Computed values

DFT (PBEsol) predicts that randomly distributed substitutional Cl on Al sites in cubic scandium trialuminide in Pm-3m (5.8 per 100 lattice sites, or 8% of the Al sites) (remark: many defects may have changed form on relaxing) has a density of 3.06 g/cm³ and a volume change relative to the perfect crystal with the same number of lattice sites (uncertainty at least 0.5 percentage points) of 2.5 %.